Calculated properties

Q: What does PET-OMat-S (machine-learned potential) give for hexagonal Fe6InSi (P-6m2, No. 187)?
A: The bulk elastic modulus is 131 GPa.

Q: What does DFT-r2SCAN give for orthorhombic InSnBi (Pnma, No. 62) ((010) in-plane biaxial strain of +1.5%, no out-of-plane cell relaxation)?
A: The mean NN distance is 3.200 Å, the minimum first-shell distance around Bi is 3.164 Å and the maximum distance from Bi to its first-shell neighbors is 3.961 Å.

Q: What does DFT (LDA) give for AlAsO4 (C2221) (-3% biaxial strain in the (001) plane)?
A: The hole effective mass (harmonic mean over directions) is 2.574 m₀.

Q: What does RPA@r2SCAN give for TaP (Cmcm)?
A: The formation energy is -0.65 eV atom⁻¹.

Q: What does DFT-r2SCAN give for hexagonal Zr2PbP (P63/mmc, No. 194) ((10-10) in-plane biaxial strain of -1.5%, no out-of-plane cell relaxation)?
A: The mean NN distance is 2.674 Å, the minimum first-shell distance around Pb is 3.062 Å and the maximum distance from Pb to its first-shell neighbors is 3.063 Å.

Task: estimate the PET-OMat-S (machine-learned potential) result for trigonal Pd2BiTe3 (P-3m1, No. 164).
Answer: formation energy -0.34 eV atom⁻¹

Q: What does DFT (LDA) give for monoclinic AsS2 (P21, No. 4)?
A: The computed E_gap is 0.93 eV.

Task: estimate the DFT-HSE06 result for YIr3Si2 (P6/mmm).
Answer: computed E_gap 0.00 eV

Q: What does DFT-PBEsol give for tetragonal V2Pt3Zn (P4/mmm, No. 123) ((110) plane strained biaxially by -0.8%)?
A: The mean atomic volume is 13.7 A^3/atom.

Task: estimate the DFT-PBEsol result for trigonal LaScAg2Cd2P4 (P3m1, No. 156).
Answer: computed E_gap 0.40 eV

Q: What does DFT-r2SCAN give for Li2Ti3VO8 (P4332) (remark: not the ground state)?
A: The total magnetic moment per atom is 0.21 μB per atom.

Q: What does PET-OMat-S (machine-learned potential) give for monoclinic Cu5Co2Ni5 (C2/m, No. 12)?
A: The formation energy is 0.06 eV atom⁻¹.

Task: estimate the PET-OMAD-S (machine-learned potential) result for CaMgV2O7 (C2).
Answer: lowest zone-center optical phonon frequency (negative if imaginary) 87.01 1/cm

Task: estimate the DFT (LDA) result for Ta4V6GaSi (P-3m1).
Answer: computed E_gap 0.00 eV

Q: What does PBEsol+SOC give for Ruddlesden-Popper Ba2ZrO4 (I4/mmm, No. 139)?
A: The hole effective mass (harmonic mean over directions) is 1.525 m₀.

Task: estimate the DFT-PBEsol result for elpasolite Cs2NaInCl6.
Answer: Poisson's ratio (Voigt–Reuss–Hill average) 0.268, aggregate compressional wave velocity V_P 3.256 km s⁻¹, aggregate shear-wave velocity V_S 1.834 km s⁻¹ and θ_D from the mean sound velocity 197.9 K